Calculated properties

crystal; symmetry; system; functional; remark; result
Al3Ni; Pnma, No. 62; 0.2 at.% excess Al; PBEsol + transition-state theory with r2SCAN vibrations; "the same calculation in r2SCAN missed its lab check on diffusion in compounds; leaves out a mechanism that could be faster; a lower path may exist"; "E_a(D_f.u., ∥ c, 300 °C) for net transport of whole formula units, non-tracer 2.61 eV; lg(D_∥c/(cm²/s)) for net, non-tracer transport of complete formula units, T = 100 °C -36.9; lg(D_∥c/(cm²/s)) for net, non-tracer transport of complete formula units, T = 300 °C -24.5; lg(D_∥c/(cm²/s)) for net, non-tracer transport of complete formula units, T = 400 °C -21.1"
YSi; Cmcm, No. 63; stoichiometric crystal; PBEsol + transition-state theory with r2SCAN vibrations; "the same calculation in r2SCAN missed its lab check on diffusion in compounds; a lower path may exist"; "E_a of the formula-unit net-transport diffusivity (not tracer) at 300 °C, ∥ a 4.42 eV; log10[D_f.u. (cm² s⁻¹)] for net mass transport, not tracer diffusion, at 100 °C, ∥ a -60.1; log10[D_f.u. (cm² s⁻¹)] for net mass transport, not tracer diffusion, at 300 °C, ∥ a -39.2; log10[D_f.u. (cm² s⁻¹)] for net mass transport, not tracer diffusion, at 400 °C, ∥ a -33.4"
NiSi; Pnma, No. 62; stoichiometric crystal; r2SCAN + transition-state theory with r2SCAN vibrations; "this method missed its lab check on diffusion in compounds; a lower path may exist"; "E_a of the formula-unit net-transport diffusivity (not tracer) at 300 °C, ∥ a 3.39 eV; log10[D_f.u. (cm² s⁻¹)] for net mass transport, not tracer diffusion, at 100 °C, ∥ a -45.9; log10[D_f.u. (cm² s⁻¹)] for net mass transport, not tracer diffusion, at 300 °C, ∥ a -29.9; log10[D_f.u. (cm² s⁻¹)] for net mass transport, not tracer diffusion, at 400 °C, ∥ a -25.5; pre-exponential factor of the net-transport (non-tracer) diffusion coefficient of whole formula units along the a axis 0.8 cm²/s; a-axis formula-unit diffusion activation volume for net mass transport, not tracer diffusion 0.80 atomic volumes"
Al2Ti; Cmmm; stoichiometric crystal, with the a axis shorter than b; PBEsol + transition-state theory with r2SCAN vibrations; "the same calculation in r2SCAN missed its lab check on diffusion in compounds; a lower path may exist"; "E_a(D_f.u., ∥ c, 300 °C) for net transport of whole formula units, non-tracer 4.06 eV; lg(D_∥c/(cm²/s)) for net, non-tracer transport of complete formula units, T = 100 °C -54.6; lg(D_∥c/(cm²/s)) for net, non-tracer transport of complete formula units, T = 300 °C -35.4; lg(D_∥c/(cm²/s)) for net, non-tracer transport of complete formula units, T = 400 °C -30.1"
Os2Al3; I4/mmm, No. 139; 0.2 at.% excess Os; RPBE + transition-state theory with r2SCAN vibrations; "the same calculation in r2SCAN missed its lab check on diffusion in compounds; a lower path may exist; uses lower magnetic states in which it wasn't relaxed"; "E_a(D_f.u., ∥ c, 300 °C) for net transport of whole formula units, non-tracer 3.76 eV; lg(D_∥c/(cm²/s)) for net, non-tracer transport of complete formula units, T = 100 °C -52.5; lg(D_∥c/(cm²/s)) for net, non-tracer transport of complete formula units, T = 300 °C -34.8; lg(D_∥c/(cm²/s)) for net, non-tracer transport of complete formula units, T = 400 °C -29.9"
Al5Mo; R-3c, No. 167; 0.2 at.% excess Al; RPBE + transition-state theory with r2SCAN vibrations; "the same calculation in r2SCAN missed its lab check on diffusion in compounds; a lower path may exist"; "E_a(D_f.u., ∥ c, 300 °C) for net transport of whole formula units, non-tracer 4.32 eV; lg(D_∥c/(cm²/s)) for net, non-tracer transport of complete formula units, T = 100 °C -59.8; lg(D_∥c/(cm²/s)) for net, non-tracer transport of complete formula units, T = 300 °C -39.5; lg(D_∥c/(cm²/s)) for net, non-tracer transport of complete formula units, T = 400 °C -33.8"
Al4Ca; I4/mmm, No. 139; stoichiometric crystal; RPBE + transition-state theory with r2SCAN vibrations; "the same calculation in r2SCAN missed its lab check on diffusion in compounds; a lower path may exist"; "E_a of the formula-unit net-transport diffusivity (not tracer) at 300 °C, ⊥ c 2.64 eV; log10 D of whole formula units (D in cm²/s, net transport, not tracer) at 100 °C, perpendicular to the c axis -37.7; log10 D of whole formula units (D in cm²/s, net transport, not tracer) at 300 °C, perpendicular to the c axis -25.2; log10 D of whole formula units (D in cm²/s, net transport, not tracer) at 400 °C, perpendicular to the c axis -21.8"
OsSi; Pm-3m, No. 221; 0.2 at.% excess Os; RPBE + transition-state theory with r2SCAN vibrations; "the same calculation in r2SCAN missed its lab check on diffusion in compounds; a lower path may exist"; "E_a of the formula-unit net-transport diffusivity (not tracer) at 300 °C 3.13 eV; log10[D_f.u. (cm² s⁻¹)] for net mass transport of complete formula units, not tracer diffusion, at 100 °C -47.8; log10[D_f.u. (cm² s⁻¹)] for net mass transport of complete formula units, not tracer diffusion, at 300 °C -33.0; log10[D_f.u. (cm² s⁻¹)] for net mass transport of complete formula units, not tracer diffusion, at 400 °C -28.9"
Cu3Al; Pmmn, No. 59; stoichiometric crystal, with the a axis shorter than b; PBEsol + transition-state theory with r2SCAN vibrations; "the same calculation in r2SCAN missed its lab check on diffusion in compounds; leaves out a mechanism that could be faster; a lower path may exist"; "E_a(D_f.u., ∥ c, 300 °C) for net transport of whole formula units, non-tracer 2.29 eV; lg(D_∥c/(cm²/s)) for net, non-tracer transport of complete formula units, T = 100 °C -31.9; lg(D_∥c/(cm²/s)) for net, non-tracer transport of complete formula units, T = 300 °C -21.0; lg(D_∥c/(cm²/s)) for net, non-tracer transport of complete formula units, T = 400 °C -18.0"
CaSi; Cmcm, No. 63; 0.2 at.% excess Si; RPBE + transition-state theory with r2SCAN vibrations; "the same calculation in r2SCAN missed its lab check on diffusion in compounds; a lower path may exist"; "E_a(D_f.u., ∥ c, 300 °C) for net transport of whole formula units, non-tracer 1.51 eV; lg(D_∥c/(cm²/s)) for net, non-tracer transport of complete formula units, T = 100 °C -22.3; lg(D_∥c/(cm²/s)) for net, non-tracer transport of complete formula units, T = 300 °C -15.6; lg(D_∥c/(cm²/s)) for net, non-tracer transport of complete formula units, T = 400 °C -13.6"
TaSi2; P6222, No. 180; 0.2 at.% excess Ta; RPBE + transition-state theory with r2SCAN vibrations; "the same calculation in r2SCAN missed its lab check on diffusion in compounds; a lower path may exist"; "E_a(D_f.u., ∥ c, 300 °C) for net transport of whole formula units, non-tracer 1.61 eV; lg(D_∥c/(cm²/s)) for net, non-tracer transport of complete formula units, T = 100 °C -25.9; lg(D_∥c/(cm²/s)) for net, non-tracer transport of complete formula units, T = 300 °C -18.2; lg(D_∥c/(cm²/s)) for net, non-tracer transport of complete formula units, T = 400 °C -16.1"
Mo5Si3; I4/mcm, No. 140; stoichiometric crystal; r2SCAN + transition-state theory with r2SCAN vibrations; "this method missed its lab check on diffusion in compounds; a lower path may exist"; "E_a(D_f.u., ∥ c, 300 °C) for net transport of whole formula units, non-tracer 3.24 eV; lg(D_∥c/(cm²/s)) for net, non-tracer transport of complete formula units, T = 100 °C -44.5; lg(D_∥c/(cm²/s)) for net, non-tracer transport of complete formula units, T = 300 °C -29.2; lg(D_∥c/(cm²/s)) for net, non-tracer transport of complete formula units, T = 400 °C -25.0; D_0 for net transport of whole formula units (not tracer), ∥ c 0.2 cm²/s; diffusional activation volume, net transport of stoichiometric formula units rather than tracer, c direction 0.43 atomic volumes"